orthorhombic Rb3PdO2 (space group Pnnm) by r²SCAN+rVV10 => m_e* 19.00 m_e
triclinic CaNi2(P2O7)2 (space group P1) by r²SCAN+U => m_e* 32.00 m_e
C11H11F3N2O4S (space group P-1) by r²SCAN+rVV10 => m_e* 24.00 m_e
orthorhombic PbZrO3 (space group Pba2) by r²SCAN => m_e* 0.38 m_e
Ba5Co5O13F (space group Cc) by r²SCAN+U => m_e* 7.30 m_e
trigonal ordered Rb1.5K0.5CO3 (space group P-3m1) by r²SCAN => m_e* 0.57 m_e
tetragonal AgCuHgF6 (space group P42nm) by r²SCAN => m_e* 1.90 m_e
rhombohedral Rb2HoGaI6 (space group R-3) by r²SCAN+rVV10 => m_e* 0.61 m_e
Li6Ho(BO3)3 (space group P21/c) by r²SCAN => m_e* 0.69 m_e
monoclinic Tl2NpI2Br4 (space group C2/m) by r²SCAN+rVV10 => m_e* 13.00 m_e
BaCa2RhO5 (space group Immm) by r²SCAN => m_e* 3.30 m_e
C6H26N4O10S2 (space group P-1) by r²SCAN+rVV10 => m_e* 1.40 m_e
triclinic C24H26N4O14Zn (space group P-1) by r²SCAN+rVV10 => m_e* 20.00 m_e
Sr3CaU2N6 (space group C2/m) by r²SCAN => m_e* 0.70 m_e
tetragonal Tl2CdBr2F2 (space group I4/mmm) by r²SCAN+rVV10 => m_e* 0.40 m_e
monoclinic Na3Rh2PuS6 (space group C2/m) by r²SCAN => m_e* 1.40 m_e
La2GeO4(CO3) (space group P-1) by r²SCAN => m_e* 12.00 m_e
trigonal Ti3SIBr6 (space group P3m1) by r²SCAN+U+rVV10 => m_e* 2.80 m_e
tetragonal Fr4O5Te (space group I4) by r²SCAN+rVV10 => m_e* 0.36 m_e
triclinic NbSeO5 (space group P1) by r²SCAN+rVV10 => m_e* 3.10 m_e
rhombohedral Rb3Pa3UN8 (space group R-3m) by r²SCAN => m_e* 4.70 m_e
monoclinic Tl2ZnCl4 (space group P21/m) by r²SCAN+rVV10 => m_e* 0.58 m_e
Sr2MnSnO6 (space group Fm-3m) by r²SCAN+U => m_e* 0.49 m_e
trigonal ordered Cs0.5Rb1.5CrO4 (space group P-3m1) by r²SCAN => m_e* 6.60 m_e